compound	symmetry	system	method	D(E) averaged from about 0.2 eV below to about 0.2 eV above E_F [states/eV per atom]	total energy per atom referenced to zero strain [meV/atom]	⟨σ_∥⟩ (tension positive) [GPa]
Cu7 Ni1	C2/m	under biaxial strain of +2.4% in the (001) plane, other dimensions fixed	GGA-PBEsol	0.387	14.30	8.360